Crystal & Symmetry & Functional & Remark & Enthalpy of mixing ΔH$_{mix}$ from the I4/m end members Sr$_{2}$ScVO$_{6}$ and Ca$_{2}$ScVO$_{6}$ [meV/atom] \\
\hline
Ca1 O6 Sc1 Sr1 V1 & #82 & PBE+U & doubtful: it includes the strain energy of another functional's geometry & 4.626 \\